Calculated properties

[r2SCAN] BCl (P42/nmc), at 2 GPa: calculated E_gap = 3.16 eV
[PBEsol+DMFT] CuNiO2 (Pmmm): calculated E_gap = 3.68 eV; vs expt.: CuNiO2 (phase not stated): band gap = 2.4 eV (sol-gel film on p-Si)